First-principles data

Calculations on the (010) surface of BaLa4Au4 (Immm) with r2SCAN yield an E<sub>surf</sub> of 0.5 J/m². Calculations on Gd<sub>2</sub>Al<sub>2</sub>Si<sub>3</sub>O<sub>12</sub> (I4<sub>1</sub>/acd) with r2SCAN yield a heat of formation of -3.3 eV atom⁻¹. Calculations on the (001) surface of FePd2Au2 (I4/mmm) (slab: large) with r2SCAN yield a ΔE_H* (r2SCAN) of 0.05 eV, a ΔE_O* (r2SCAN) of 2.79 eV and a r²SCAN adsorption energy difference ΔE_H* − ΔE_O* of -2.74 eV. With r2SCAN, we obtain for Cu<sub>2</sub>Zn<sub>2</sub>VW<sub>3</sub>O<sub>16</sub> (P2) a maximum local magnetic moment of 0.87 μ_B, a saturation magnetization of 0.14 T, a spin polarization ratio at the Fermi energy (absolute value) of 100 % and a min(E<sub>non</sub>-FM) − E<sub>FM</sub> of 9.6 meV per magnetic atom. With r2SCAN, we obtain for Hf<sub>3</sub>ReOsHg<sub>2</sub> (Cmcm) a cell volume per atom of 19 Å³ per atom. With HSE06, we obtain for SiSeS (P2<sub>1</sub>/c) a calculated VBM–CBM gap of 3.7 eV. With fully quasi-harmonic phonons in HSE06 (with r²SCAN's k-mesh correction), we obtain for calcite-type InBO<sub>3</sub> a full-QHA orientation-averaged linear expansion coefficient α<sub>L</sub> at 300 K with the HSE06 hybrid functional of 5.2 ppm/K. With r2SCAN, we obtain for a neutral Nb vacancy in Nb49Ge23 (Pm) (Nb-rich) a formation enthalpy of -0.2 eV. Calculations on TaMo7Ge4Si12 (P4/mmm) with r2SCAN yield a cell volume per atom of 14 Å³ per atom. With PBEsol, we obtain for ScCo<sub>2</sub>As (Fm-3m) (compare: mixture) a GGA-PBEsol atomic volume of 12.75 Å³ per atom, a PBEsol formation energy of -0.452 eV atom⁻¹ and a largest magnetic moment on any atom in GGA-PBEsol of 1.05 μ_B. Calculations on Li<sub>3</sub>Mg<sub>2</sub>NbO<sub>6</sub> (Fddd) with G0W0 with spin-orbit coupling yield a calculated VBM–CBM gap of 6.2 eV. Calculations on MgV<sub>2</sub>F<sub>12</sub> (R-3) with r²SCAN+U+rVV10 yield a calculated density of 3.27 g cm⁻³ and an E<sub>compound</sub> − E<sub>competing</sub> phases of -22 meV atom⁻¹. Calculations on sulvanite-type Cu<sub>3</sub>VTe<sub>4</sub> with an optimally tuned hybrid with spin-orbit coupling yield a calculated VBM–CBM gap of 1.1 eV. Calculations on BiVO<sub>4</sub> (P3<sub>2</sub>12) with r2SCAN yield a magnetic moment of 0.0 μB/atom. With LDA, we obtain for the (110) surface plane of ScTiPd<sub>2</sub>Sn<sub>2</sub> (P-4m2) an E<sub>surf</sub> of 1.6 J/m². Calculations on SrPtSi (P2<sub>1</sub>3) with r²SCAN+rVV10 yield an incompressibility of 90 GPa. Calculations on the (0001) surface plane of CsNb<sub>3</sub>O<sub>6</sub> (R-3) with r2SCAN yield an E<sub>surf</sub> of 0.3 J/m². Calculations on the (001) surface plane of Th<sub>2</sub>GeSe (I4<sub>1</sub>/amd) with r²SCAN+rVV10 yield an E<sub>surf</sub> of 1.0 J/m². Calculations on MoBTe<sub>3</sub> (P-3m1) with r²SCAN+D4 yield a calculated density of 6.79 g cm⁻³ and an E<sub>compound</sub> − E<sub>competing</sub> phases of 107 meV atom⁻¹. With r²SCAN+rVV10, we obtain for Sr<sub>2</sub>TaN<sub>3</sub> (C2/c) a magnetic moment of 0.0 μB/atom. Calculations on In<sub>6</sub>Ga<sub>6</sub>O<sub>15</sub>(AsO<sub>4</sub>)<sub>2</sub> (P321) with r²SCAN+rVV10 yield a cell volume per atom of 12 Å³ per atom. With r2SCAN, we obtain for Ti<sub>4</sub>Nb<sub>4</sub>Re<sub>4</sub>Hg<sub>3</sub> (I4/mmm) a maximum local magnetic moment of 0.98 μ_B, a saturation magnetization of 0.00 T, a spin polarization ratio at the Fermi energy (absolute value) of 0.00 % and a min(E<sub>non</sub>-FM) − E<sub>FM</sub> of -6 meV per magnetic atom. With r2SCAN, we obtain for CsTlSr2TiNb2O10 (Cc) a calculated density of 5.90 g cm⁻³, an E<sub>compound</sub> − E<sub>competing</sub> phases of 0 meV atom⁻¹ and a cohesive energy of 6.00 eV atom⁻¹. With HSE06, we obtain for KThCuPo3 (Cmcm) a calculated direct band gap of 1.46 eV and a calculated E<sub>g</sub>^SOC of 0.76 eV.